Calculated properties

Task: estimate the GGA-PBEsol result for a (111)-oriented SrTiO3/BaZrO3 perovskite superlattice (alternating layers 2 and 2 cation planes thick, no external stress, P1 structure, pseudocubic setting with a ≤ b ≤ c) (remark: not checked against measurements; functionals disagree on how polar it is; omits the quantum motion that keeps real SrTiO3 non-polar).
Answer: mean Ti polar displacement along the a axis 0.051 angstrom, average polar shift of Ti in the b direction 0.029 angstrom and mean Ti polar displacement ⟨uc⟩ 0.009 angstrom

Task: estimate the r2SCAN+rVV10 result for a shorted capacitor of wurtzite Al0.67Sc0.33N (0001) on Pt(111) and under Hf-ended HfN(111) (8 cation planes thick, ordered alloy with zigzag chains of the rarer cation, fcc Pt and rock-salt HfN strained to fit the film, abrupt single-domain model) (remark: not checked against measurements).
Answer: difference in electron barrier height averaged over both contacts (upward minus downward polarisation) -0.59 eV, [E(P↑) − E(P↓)]/A 2.16 J/m^2 and top-contact voltage for zero energy difference between opposite polarizations, to linear order -1.03 V

Task: estimate the RPBE//r2SCAN+rVV10 result for the etch step (*Ge)2GeF2 + H2O(g) → (*Ge)GeF2(OH) + *GeH (H2O breaking the Ge-Ge back bond; once the site has reacted with 1 F2) on Ge(100)-(2×1), with one F on each dimer atom (1.28 nm² cell) (remark: not checked against measurements).
Answer: adsorption energy E_ads before reaction (negative = exothermic) -0.16 eV, reaction energy from separated reactants to product 0.59 eV and E(product) − E(separated reactants) at the best site found 0.53 eV

Task: estimate the LAK on r2SCAN geometries result for an O atom (neighbours Zn at 1.91 Å (which has 4 O), Zn at 1.97 Å (4 O), In at 2.15 Å (5 O), In at 2.36 Å (6 O); 2.5 Å from the defect) at an O vacancy with one H 3.5 Å away (charge 0; as H on metal; the missing O was bonded to 1 In, 1 Ga and 2 Zn; the metals nearest to the vacant site are In at 1.7 Å, In at 2.2 Å, In at 2.3 Å, Zn at 2.9 Å and Ga at 3.4 Å) in In-Ga-Zn oxide (amorphous, 4:2:3 metal atomic ratio) (remark: not checked against measurements; a learned potential made the glass; this form is never the stable one in HSE06).
Answer: A_iso(¹⁷O) -25.0 MHz, principal ¹⁷O hyperfine coupling constant of smallest magnitude -17.2 MHz, principal ¹⁷O hyperfine coupling constant of intermediate magnitude -17.3 MHz and ¹⁷O hyperfine principal value (largest in magnitude) -40.7 MHz

Q: What does HSE06//r2SCAN+rVV10 give for HCl-adsorbed GaAs(110) (surface density 6.7 HCl nm⁻², no preadsorbed species) (surface unit cell of 1.35 nm²) (remark: a rebuilt layer, which a real surface needn't reach; r2SCAN+rVV10 missed its lab check on level shifts)?
A: The vacuum level offset between the modified and unmodified surfaces (modified minus unmodified), referenced to the bulk-like region of the slab is -0.42 eV.

Q: What does RPBE at r2SCAN's lattice give for the N_O–Ti_Zr complex in monoclinic ZrO2 [P2_1/c] (charge +2, at a 3-fold site of O, C1 symmetry, local vibrational mode: the only one, mainly a stretch of O-N) (remark: its lab check passed, but had no case like this)?
A: The ν_harm is 999 cm-1.

Task: estimate the PBEsol on HSE06 geometries result for the F_O–N_O complex in cubic Y2O3 [Ia-3] (spin-1/2 center with charge -1 and roughly C1 symmetry) (remark: this charge is never the stable one).
Answer: net spin magnetization summed over all F sites 0.09 electrons, net spin magnetization summed over all N sites 0.00 electrons, net spin magnetization summed over all O sites 0.36 electrons and net spin magnetization summed over all Y sites 0.56 electrons

Task: estimate the ωB97X-D3(BJ) result for the reactant complex of the gas-phase protolysis Sc(Me-amd)Cp2 + HCl → Sc(Me-amd)CpCl + CpH (singlet; Me-amd: N,N'-dimethylacetamidinate).
Answer: interatomic distance R(Sc-C) for the bond cleaved during the reaction 2.45 angstrom, Mayer bond order of the Sc–C bond broken in the reaction 1.87, interatomic distance R(H-Cl) for the bond cleaved during the reaction 1.36 angstrom, Mayer bond order of the H–Cl bond broken in the reaction 0.83, Sc–Cl separation for the bond created by the reaction 4.43 angstrom and Mayer bond order of the new Sc–Cl bond made by the reaction 0.03

Task: estimate the rev-vdW-DF2 result for the reaction Ni(tmeda)Cl2(g) + 2 AlH3(N(CH3)3)(g) → Ni(s) + 2 AlCl(g) + 2 N(CH3)3(g) + 2 C2H2(g) + 2 HCN(g) + 8 H2(g) (tmeda: tetramethylethylenediamine) (remark: this method missed its lab check, putting depositions too far uphill).
Answer: ΔE_rxn (electronic) 11.15 eV, reaction Gibbs energy at 200 °C with all gaseous species at partial pressures of 1 bar 0.54 eV, reaction Gibbs energy at 300 °C with all gaseous species at partial pressures of 1 bar -1.32 eV and reaction Gibbs energy at 400 °C with all gaseous species at partial pressures of 1 bar -3.19 eV

Q: What does r2SCAN on HSE06 geometries give for the Li_Mg–N_O complex in rocksalt MgO (charge 0, spin 1, about C2v symmetry, nucleus: O with 6 Mg at 2.09 to 2.11 Å, 3.01 Å from the atom with the most spin, mean of 2 alike) (remark: in a test radical the isotropic part was over 25% off the all-electron value)?
A: The a_iso(¹⁷O) is 1.68 MHz and the ¹⁷O anisotropic hfi parameter (A∥ − a)/2 is -0.09 MHz.

Q: What does transition-state theory on RPBE with PBEsol's prefactor give for a lone N ad-atom on Ru(10-10) (remark: the same calculation in r2SCAN+rVV10 missed its lab check on barriers; the slab's magnetism may be an artefact)?
A: The hopping rate per path in the easiest direction at 25 °C is 380 s⁻¹, the hopping rate per path in the easiest direction at 100 °C is 47000 s⁻¹, the hopping rate per path in the easiest direction at 250 °C is 1.2e+07 s⁻¹ and the hopping rate per path in the easiest direction at 400 °C is 2.5e+08 s⁻¹.

Q: What does HSE give for monoclinic P21/c Hf0.25Zr0.75O2 doped with 6.25% Ti on the cation sites (zero stress, one Zr23Hf7Ti2O64 special quasirandom structure (SQS)) (remark: not checked against measurements)?
A: The shortest edge length of the pseudo-cubic unit cell is 5.125 angstrom, the intermediate pseudocubic lattice parameter is 5.170 angstrom and the longest pseudocubic lattice constant is 5.310 angstrom.

Q: What does rev-vdW-DF2 give for Ge in place of one Si atom in the top plane of the Si/Ti-terminated Ti5Si3(0001) surface (remark: this method missed its lab check on pure metals; reference state: run without spin, though it may be magnetic)?
A: The solute segregation energy (zero at the corresponding site 5.1 Å deep, negative where this site is more stable) is -0.38 eV.

Q: What does binary-encounter-Bethe (BEB) theory on G0W0 levels//ωB97X-D3(BJ) give for gaseous Mg(NH2)(NEtMe) (name: amido(ethylmethylamido)magnesium) (remark: not checked against measurements)?
A: The electron-impact ionization rate constant (Maxwellian EEDF, Te = 2 eV) is 9.1e-16 m³/s, the electron-impact ionization rate constant (Maxwellian EEDF, Te = 3 eV) is 5.5e-15 m³/s, the electron-impact ionization rate constant (Maxwellian EEDF, Te = 5 eV) is 3e-14 m³/s and the electron-impact ionization rate constant (Maxwellian EEDF, Te = 10 eV) is 1.4e-13 m³/s.

Task: estimate the HSE06 on r2SCAN geometries result for an O atom (bonded to 1 Ga and 2 Zn; 3.21 Å from the defect) (the lower in coupling of 2 such) at two interstitial H from a split H2 (charge 0; as one H on metal and a hydroxyl; the metals nearest to either H are Zn at 1.7 Å, Zn at 1.7 Å, Zn at 2.3 Å, Ga at 2.4 Å and Ga at 2.6 Å) in InGaZnO4 (amorphous, low density, 5.53 g/cm³) (remark: such values missed their lab check; a learned potential made the glass).
Answer: ¹⁷O NMR quadrupolar coupling parameter C_Q 3.68 MHz

Task: estimate the r²SCAN result for an In atom (bonded to 5 O; 3.98 Å from the defect) at an O vacancy holding one H (charge +1; as H on metal; the missing O was bonded to 3 In and 1 Zn; nearest metals Zn at 2.0 Å, In at 2.1 Å, In at 2.2 Å, In at 2.8 Å and In at 3.5 Å) in indium zinc oxide (amorphous, 2 In per 1 Zn) (remark: not checked against measurements; a learned potential made the glass; without the cell's charged background, about 0.2 eV higher per unit of positive charge; with the core hole its sign may differ).
Answer: initial-state contribution to the In 1s binding energy shift from the average over In atoms in the defect-free film 0.22 eV and In 1s binding energy shift without final-state effects, relative to the same atom in the absence of the defect 0.30 eV

Task: estimate the DD-r2SCAN result for the Cl_C–C_i complex in 4H-SiC (at the h site of C, total magnetic moment 1 μ_B for q = 0 and 0 μ_B for q = -1) (remark: it has rearranged away from the named sites; such values missed their lab check).
Answer: vertical photoionisation energy for electron release from charge state -1 0.90 eV, vertical emission energy for radiative capture of a hole by the defect in charge state -1 2.60 eV and vertical excitation energy from the VBM to the defect level, initial charge state 0 3.49 eV

Q: What does rev-vdW-DF2//r2SCAN+rVV10 give for the reaction 1/2 F2(g) → F(surface) on initially bare Pd(111), after adsorbing 5.1 F per nm² (0.79 nm² cell) (remark: r2SCAN+rVV10 missed its lab check; its electronic state is in doubt; r2SCAN+rVV10's magnetism here may be an artefact)?
A: The coverage-averaged reaction energy, 0 → this coverage is -2.12 eV and the mean differential reaction energy over the coverage step from 3.8 per nm² to this coverage is -2.03 eV.

Q: What does r²SCAN give for an In atom (bonded to 5 O; 2.69 Å from the defect) at interstitial H (charge +1; as a hydroxyl; nearest metals Ga at 2.4 Å, In at 2.6 Å, In at 2.7 Å, In at 3.4 Å and In at 3.6 Å) in indium gallium oxide (amorphous, 3 In per 1 Ga) (remark: such values missed their lab check, which had only other elements; a learned potential made the glass; the sign means little, as η is near 1)?
A: The indium-115 quadrupolar coupling C_Q is 169 MHz and the asymmetry parameter of the nuclear quadrupole interaction is 1.

Task: estimate the GGA-PBEsol result for AlN, layered hexagonal, buckling suppressed by constraint, cation-site dopants Mg (16.7%) and Hf (16.7%) (film constrained in plane to the (0001) net of the wurtzite phase, equibiaxial strain +1%, alloy modeled by one Al32Mg8Hf8N48 SQS) (remark: not checked against measurements).
Answer: a lattice parameter 3.276 angstrom and c-axis lattice parameter 4.453 angstrom

Task: estimate the B3LYP-D4/C-PCM result for the second transition state in the aqueous cleavage of the Si-O bond of Si(OH)3-OGe(OH)3 (a cluster model of SiGe's oxide) by H3PO4 with H3O⁺ (3 further explicit waters, etchant at 1 mol/L, its parts already together, associative path; at this point: H transfer).
Answer: length of the Si–O bond to the leaving group 1.862 angstrom and absolute value of the imaginary frequency 486 cm-1

Q: What does HSE give for B on Si's site next to Mg on Si's site in alpha-quartz SiO2 [P3221] (in its lowest form at each charge) (remark: the supercell may bias an open shell's anisotropy; not checked against measurements)?
A: The CTL (-1/-2) referenced to the valence band edge, cell volume changed hydrostatically by -1.5% is 3.429 eV, the CTL (-1/-2) referenced to the valence band edge, cell volume changed hydrostatically by +1.5% is 3.494 eV, the defect level E(-1/-2) − Ev, (001) biaxial strain of -2% is 3.402 eV, the defect level E(-1/-2) − Ev, (001) biaxial strain of +2% is 3.485 eV, the thermodynamic transition level (-1/-2) relative to the valence band maximum, uniaxial stress along [100] giving -1% strain, energetically preferred orientation is 3.448 eV and the thermodynamic transition level (-1/-2) relative to the valence band maximum, uniaxial stress along [100] giving +1% strain, energetically preferred orientation is 3.487 eV.

Q: What does r²SCAN give for the W vacancy in C11b-WSi2(112) (Si termination) (most stable of the surface-atom displacements tried in the original surface cell) (remark: not checked against measurements; its lowest form is Si vacancy plus W vacancy plus Si adatom; a lower path may exist; may depend on the cell's size; this form of the face wouldn't be stable in equilibrium)?
A: The jump attempt frequency along [11-1] in Vineyard's harmonic transition state theory is 93 THz and the size of the imaginary frequency along the reaction coordinate at the transition state, migration along [11-1] is 2.2 THz.

Q: What does r2SCAN on HSE06 geometries give for the B_Ga–Ca_Ga complex in α-GaN (charge 0, spin 1/2, about Cs symmetry, nucleus: N with 3 Ga at 1.96 Å, with the most spin)?
A: The e²Qq/h (¹⁴N) is 4.00 MHz and the atomic spin population (Voronoi partitioning) is 0.794 electrons.

Q: What does RPBE give for F diffusion along the Σ5(310)[001] symmetric tilt GB in bcc W (remark: the same calculation in r2SCAN missed its lab check)?
A: The activation energy for migration of interstitial F along [001] is 0.56 eV and the activation energy for migration of interstitial F along [1-30] is 1.32 eV.

Q: What does optB88-vdW//rev-vdW-DF2 give for the reaction Si2Cl6* → SiCl2SiCl3* + Cl* on Si-terminated Mo3Si(110) precovered with 3.0 CO per nm² (1.35 nm² cell) (remark: the same calculation in rev-vdW-DF2 missed its lab check on clean surfaces' barriers; any barrier to entering the layer is left out; DFT didn't follow the whole path)?
A: The transition-state level on the energy profile, with the gas-phase reactant as zero is -0.71 eV.

Q: What does r²SCAN give for interstitial Si in Ga3AlP4 [P-43m] (an ordered alloy)?
A: The QTAIM charge of the Si atom with the defect in the +2 charge state is 0.82 e.

Task: estimate the DD-r2SCAN result for the point defect W_Hf in ferroelectric orthorhombic HfO2 (spin state with total moment 2 μB for defect charge 0 and 3 μB for defect charge -1) (remark: from an extrapolated curve; such barriers missed their lab check, and real ones can be far lower).
Answer: Eb,n (classical, CC diagram, q = 0 before capture) 0.02 eV

Task: estimate the PBEsol on rescaled r2SCAN geometries result for an additional He atom in a-Ti37Al27C36 (in one cell, at the most stable site, with nearby atoms Ti 1.87, Al 2.41, Al 2.48 Å away, without zero-point energy) (remark: not checked against measurements; a learned potential made the glass).
Answer: E_sol per atom at the most stable site, He gas reference 1.50 eV

Q: What does r2SCAN-D4//ωB97X-D3(BJ) give for the gas-phase dissociative ionization e⁻ + La(NH2)(OiPr)2 → La(OiPr)2 + NH2⁺ + 2 e⁻ (remark: not checked against measurements)?
A: The 0 K thermochemical threshold energy is 14.69 eV.

Task: estimate the transition-state theory on rev-vdW-DF2 on r2SCAN+rVV10 geometries result for one Br atom on free-standing monolayer 1H-WSe2 with two Se vacancies, one in each face and as close as they can be (remark: not checked against measurements; bonds of the sheet break open; new bonds form within the sheet; an electronic state is unsure; the atom probably desorbs more easily than it passes; rough, by a factor of ten or more; no tunnelling).
Answer: log₁₀ of the rate in s⁻¹ of crossing the membrane's permeation barrier from the landing site (T = 25 °C) -40.0 and log₁₀ of the rate in s⁻¹ of crossing the membrane's permeation barrier from the landing site (T = 400 °C) -10.8

Q: What does r2SCAN ΔSCF on r2SCAN+rVV10 geometries give for a Si atom (bonded to 3 C and Cl) of intact adsorbed SiMe3Cl on pristine Cu2O(111) (areal coverage of 0.81 per square nanometer) (remark: not checked against measurements; another termination may be more stable; the surface is metastable, as it has a lower form; includes a rearrangement of the slab; at best metastable, as a reacted form is lower; less sure, as electrons probably drifted into a level that the hole pulls down)?
A: The Si 2p3/2 photoelectron line shift in binding energy, with Si coordinated to 3 C and one Cl in TMCS vapor set to zero is -0.01 eV and the ΔEFS, final-state part of the Si 2p3/2 CLS referenced to Si bound to 3 C and Cl in gaseous (CH3)3SiCl is -1.43 eV.